At the optB88-vdW//rev-vdW-DF2 level, Rh(211): cyclo[CH₂CH₂CH₂CH₂CH₂CH₂]* → cyclo[CH₂CH₂CH₂CH₂CH₂CH]* + H* (remark: not checked against measurements) shows a reaction energy E_rxn, non-interacting separate adsorbates of -0.08 eV.
According to r2SCAN-D4/SMD//B3LYP-D4, HF-mediated In–N bond scission in aqueous [In(OH)₃–NH₂]⁻ (cluster model for InN in alkaline media) (with 3 extra explicit water molecules and 1 M etchant, route where the new group first attaches to the metal) (remark: this method missed its lab check; includes the metal's uptake of water; the metal may hold too few waters) has a Gibbs free energy of association of the separated reactants into the reactant complex at 25 °C of -93.1 kJ mol⁻¹, a G(TS1) − G(separated reactants) for In–F formation at 25 °C of -66.2 kJ mol⁻¹, a Gibbs free energy of the intermediate (bond intact, new non-water ligand on the metal) relative to the separated reactants at 25 °C of -109.1 kJ mol⁻¹, a ΔG of TS2 vs. separated reactants (In–N cleavage, 25 °C) of -67.3 kJ mol⁻¹ and a Gibbs free energy of the product complex relative to the separated reactants at 25 °C of -78.6 kJ mol⁻¹.